Computed values

r2SCAN meta-GGA predicts that CaRuO4 in I4_1/amd, no. 141 (-2% (001) biaxial strain) has a volume of 14.4 Å³ per atom.